Task: estimate the r²SCAN result for the recoil ejection of ZnBr from the surface of a-InGaZnO4, initially bare, with O swapped for 2 Br at 0.9 nm⁻² (outward-normal kick to the whole ZnBr group incl. shared ligands, 2 Zn-O, 1 Zn-Br and 1 Br-Zn bonds to the surface, Zn 1.53 Å below the highest atom, 1.16 nm² cell, 0 K) (remark: a learned potential made the glass).
Answer: avg. Bader charge (bonded Br neighbors, pre-kick) -0.53 e, avg. Bader charge (bonded O neighbors, pre-kick) -1.27 e and avg. Bader charge (bonded Zn neighbors, pre-kick) 1.23 e